Calculated properties

compound, space group, case, theory, remark, surface energy per unit area [J m-2]
hexagonal CdTe, No. 186, "(10-10) facet, film 7.9 angstroms in thickness", LDA, doubtful: it includes the strain energy of another functional's geometry, 0.3
In1 N3 Sc2, No. 164, "(10-10) facet, film 8.5 angstroms in thickness", PBEsol, doubtful: it includes the strain energy of another functional's geometry, 2.9